Simulation summary

[r2SCAN] ordered LuW0.5Mo0.5 (P4mm, no. 99): formation energy = 0.2 eV per atom
[r2SCAN+D3(BJ)] CSe2 (P42/mnm, no. 136), at 0.5 GPa: elastic constant C33 = 12.83 GPa, elastic constant C44 = 4.79 GPa, Poisson's ratio (Hill average) = 0.350
[BLYP] LiZrCu4 (F-43m, no. 216): formation energy = -0.1 eV per atom
[PBEsol] Ti2CoPd (P4/mmm): calculated band gap = 0.0 eV